Calculated properties

crystal  space group  system  functional  result
tetragonal Be₂ZnHgS₄  P-42m  (001) biaxial strain, ε = +1%  GGA-PBEsol  calculated band gap 1.90 eV
tetragonal Hf₄Ru  I4/m  -  GGA-PBEsol  bulk modulus 133 GPa
CrIr3  Pm-3m  -0.75% biaxial strain in the (110) plane  PET-OMat-S (machine-learned potential)  lowest optical phonon at the zone centre (negative if imaginary) 113.5 cm⁻¹
tetragonal Pt₃Ge  I4/mcm  -  GGA-PBEsol  formation energy -0.34 eV per atom
scrutinyite (PbO₂)  -  uniaxial [100] strain of +1%, laterally clamped  PET-OMAD-S+D3(BJ) (machine-learned potential)  lowest optical phonon at the zone centre (negative if imaginary) 72.48 cm⁻¹
Ti2Nb4Ni5Ru  I4mm  -  PET-OMat-S (machine-learned potential)  formation energy -0.23 eV per atom
rhombohedral Ag₅Sn  R32  -  MVS  calculated band gap 0.00 eV
trigonal AlSnSe₃  P-31m  -  rMS-RPBEl  calculated smallest direct gap 1.156 eV